Simulation summary

Ca5BiSb2 (I4/mcm); r2SCAN+rVV10; volumetric mass density: 4.42 g/cc; decomposition energy ΔE$_{d}$ (compound minus competing phases): 107 meV/atom; cohesive energy (E$_{coh}$): 3.44 eV atom⁻¹